## 4H-CSi, O_C-Ti_Si, 4H polytype, charge +1, spin 1/2, on the hexagonal site of C and the quasi-cubic site of Si, about Cs symmetry, nucleus: Ti with 3 C at 2.00 to 2.14 Å and 1 O at 2.13 Å, part of the defect and with the most spin
DD-PBE0 on HSE06 geometries results
remark: transition-metal guests' couplings missed their lab check; the orbital term is left out, and may be large
A_dip(⁴⁷Ti) (A∥ = A_iso + 2A_dip): 13.0 MHz

## AlN, Ti_Al-Y_Al, charge 0, spin 1/2, about Cs symmetry, nucleus: Ti with 4 N at 1.96 to 2.05 Å, part of the defect and with the most spin
HSE06 results
remark: transition-metal guests' couplings missed their lab check; the orbital term is left out, and may be large
A_dip(⁴⁷Ti) (A∥ = A_iso + 2A_dip): 13.0 MHz

## monoclinic ZrO2 (P21/c), F on O's site next to Ti on Zr's site, charge -1, spin 1, on the O site with 3 Zr at a mean 2.09 Å, about C1 symmetry, nucleus: Ti with 6 O at 2.14 to 2.29 Å and 1 F at 2.20 Å, part of the defect and with the most spin
r²SCAN on HSE06 geometries results
remark: transition-metal guests' couplings missed their lab check; the orbital term is left out, and may be large; in a test radical the isotropic part was over 25% off the all-electron value
A_dip(⁴⁷Ti) (A∥ = A_iso + 2A_dip): -2.32 MHz

## rutile (O2Ti), Ga_Ti-H_i, charge -1, spin 1/2, about C1 symmetry, nucleus: Ti with 6 O at 1.86 to 2.05 Å, 2.88 Å from the atom with the most spin
PBEsol on HSE06 geometries results
remark: hardly checked against measurements for such a metal; the orbital term is left out, and may be large
A_dip(⁴⁷Ti) (A∥ = A_iso + 2A_dip): -1.44 MHz

## baddeleyite-type HfO2, Ti_Hf-N_i, charge 0, spin 1/2, about C1 symmetry, nucleus: Ti with 7 O at 1.94 to 2.54 Å and 1 N at 2.04 Å, part of the defect, 2.04 Å from the atom with the most spin
HSE06 results
remark: transition-metal guests' couplings missed their lab check; this charge is never the stable one; the orbital term is left out, and may be large
A_dip(⁴⁷Ti) (A∥ = A_iso + 2A_dip): -0.44 MHz

## MgO (Fm-3m), Sc on Mg's site next to Ti on Mg's site, charge 0, spin 3/2, about C2v symmetry, nucleus: Ti with 6 O at 2.17 to 2.23 Å, part of the defect and with the most spin
PBEsol on HSE06 geometries results
remark: transition-metal guests' couplings missed their lab check; the orbital term is left out, and may be large
A_dip(⁴⁷Ti) (A∥ = A_iso + 2A_dip): -0.86 MHz

## tetragonal O3SrTi (I4/mcm), W_Ti defect, charge +1, spin 1/2, about C1 symmetry, nucleus: Ti with 6 O at 1.89 to 2.00 Å, 3.92 Å from the atom with the most spin
PBEsol on HSE06 geometries results
remark: hardly checked against measurements for such a metal; some of the distortion may be the host's own; the orbital term is left out, and may be large
A_dip(⁴⁷Ti) (A∥ = A_iso + 2A_dip): 1.46 MHz

## HfO4Zr (Pc), Al_Zr-Ti_Hf, polar orthorhombic phase, Hf and Zr in alternate (001) planes, charge -2, spin 1/2, about C1 symmetry, nucleus: Ti with 6 O at 2.02 to 2.20 Å, part of the defect and with the most spin
DD-PBE0 on HSE06 geometries results
remark: transition-metal guests' couplings missed their lab check; the orbital term is left out, and may be large
A_dip(⁴⁷Ti) (A∥ = A_iso + 2A_dip): 17.3 MHz

## beta-N4Si3 (P63/m), Si_N-Ti_Si, charge 0, spin 1/2, on the N site with 3 Si at a mean 1.73 Å, about Cs symmetry, nucleus: Ti with 4 N at 2.15 to 2.52 Å and 1 Si at 2.32 Å, part of the defect and with the most spin
r²SCAN on HSE06 geometries results
remark: transition-metal guests' couplings missed their lab check; the orbital term is left out, and may be large; in a test radical the isotropic part was over 25% off the all-electron value
A_dip(⁴⁷Ti) (A∥ = A_iso + 2A_dip): 11.0 MHz